Computed values

Formula	Space group	Case	Functional	Remark	Result	experiment
Sn₂Ge₃SeTe₄	R3m	-2.4% biaxial strain in (11-20), no Poisson relaxation	r2SCAN+rVV10	-	average nearest-neighbor distance ⟨d_NN⟩ 2.839 Å; d_min(Sn–first shell) 2.803 Å; maximum first-shell Sn–neighbour separation r_max 3.176 Å	-
AgLuZn	P-62m	-	SevenNet-l3i5 (machine-learned potential)	doubtful: it relaxed to a cell whose proportions differ from the given one's by over 8%	cell volume per atom 20.1 Å3/atom	-
TiV₃Ru₄	Im-3m	-	PBEsol	-	mixing energy relative to VRu and TiRu in the Pm-3m structure 6.496 meV per atom; ν (Hill average) 0.330; longitudinal acoustic velocity (polycrystalline average) 6.477 km/s; polycrystalline shear wave velocity 3.261 km/s; elastic Debye temperature θ_D 458.9 K	-
SrRuZnH6	R3m	-	WC	-	hole effective mass (harmonic mean over directions) 5.251 m_e	-
Ir₇In	Fm-3m	-	PET-OMat-S (machine-learned potential)	-	bulk modulus 290 GPa	-
changchengite (IrBiS)	-	-	PBEsol	-	lowest optical phonon frequency at Γ (imaginary shown as negative) 80.98 cm^-1; extraordinary minus ordinary refractive index 0.000	-
BiGaF₆	R-3	-	PBEsol	-	lowest optical phonon frequency at Γ (imaginary shown as negative) 100.8 cm^-1; average high-frequency dielectric constant 2.651; polarization-averaged long-wavelength refractive index 1.628; extraordinary minus ordinary refractive index 0.017	-
Hf₂OS	P6₃/mmc	-	revTPSS	-	electronic density of states near the Fermi level (within about 0.2 eV) 0.339 states/eV per atom	-
Ge₅Si	I-4m2	(001) plane strained biaxially by -0.8%	r2SCAN	-	calculated energy band gap 0.65 eV	-
ordered AlSb₀.₇₅As₀.₂₅	R-3m	external pressure of 3 GPa	PET-MAD-S 1.6 (machine-learned potential)	-	cell volume per atom 21.3 Å3/atom	-
Cd3Zn2Te5	R3m	+3% uniaxial strain along [11-20], other dimensions held	r2SCAN	-	lowest optical phonon frequency at Γ (imaginary shown as negative) 23.25 cm^-1	-
GaNH2	P3m1	-	LDA	-	cell volume per atom 10.0 Å3/atom	-
In₃AlNAs₃	Cm	-	r2SCAN	-	lowest optical phonon frequency at Γ (imaginary shown as negative) -28.88 cm^-1	-
Y2HfIn3	P4/mmm	-	PET-OMAD-S (machine-learned potential)	-	lowest optical phonon frequency at Γ (imaginary shown as negative) 58.02 cm^-1	-
RbRhS₂	R3m	-	r2SCAN	-	electron effective mass m* 0.46 m_e	-
ordered SrS₀.₂₅Se₀.₇₅	P4/mmm	-	PET-OMat-S (machine-learned potential)	-	ΔE_f -2.08 eV per atom	-
SrAg₂PbS₄	I-42m	-	WC	-	cell volume per atom 23.1 Å3/atom	-
In5AlP6	R3	-	r2SCAN	-	hole effective mass (harmonic mean over directions) 0.264 m_e	-
CdPbSnS₃	Pmn2₁	-	PBEsol	-	average nearest-neighbor distance around Cd (CN = 6) 2.770 Å	-
La4SnSe3	I4/mmm	-	MACE-MPA-0 (machine-learned potential)	-	bulk modulus 60 GPa	-
MnFe₂Pd	I4/mmm	-	OFR2	not the ground state; doubtful: it includes the strain energy of another functional's geometry	ΔE_f 0.09 eV per atom	-
1T-HfSe₂	-	-	GW (G₀W₀@HSE06)	-	calculated energy band gap 1.26 eV	band gap = 1.13 eV (CdI2 type, indirect, optical absorption)
CuCd₂AlS₄	I-4	-	AM05	-	cell volume per atom 21.3 Å3/atom	-
Ga₃Al₂P₃Sb₂	Imm2	(001) plane strained biaxially by -1%	PBEsol	-	energy difference ΔE with respect to the unstrained lattice 1.633 meV per atom; mean in-plane normal stress in the tension-positive convention -1.138 GPa	-
TaCu	P4/mmm	-	r2SCAN	-	bulk resistivity at room temperature 14.9 μΩ-cm	-
MoPd₂	Immm	lattice fixed to that of TiPd₂	PBEsol	-	electronic density of states near the Fermi level (within about 0.2 eV) 0.661 states/eV per atom; mean Fermi velocity ⟨v_F⟩ 3.996 10⁵ m/s; direction-averaged ω_p 4.790 eV; bulk resistivity × MFP, directional mean 10.38 10⁻¹⁶ Ω m²	-
GaAlB₂N₄	Pm	-	mTASK	-	electron effective mass m* 0.40 m_e	-
Y₃Ni₂Au	P4/mmm	-	PET-OMat-S (machine-learned potential)	-	cell volume per atom 20.6 Å3/atom	-
BaCa₄Cd	P4/mmm	(001) plane strained biaxially by +1.5%	HSE06	without LO-TO splitting	maximum zone-center phonon frequency (no LO-TO splitting) 166 cm^-1	-
YScIn₂N₄	Cm	-	PBEsol	doubtful	average high-frequency dielectric constant 9.688; polarization-averaged long-wavelength refractive index 3.113	-
ZnAlGaSe₃Te	P1	-	SCAN+rVV10	doubtful: the cell isn't fully relaxed	electron effective mass m* 0.19 m_e	-
K₂FeGeTe₄	I-42m	+1% axial strain along [001] at fixed cross-section	M06-SX	doubtful: the cell isn't fully relaxed	net magnetization 0.50 μB per atom	-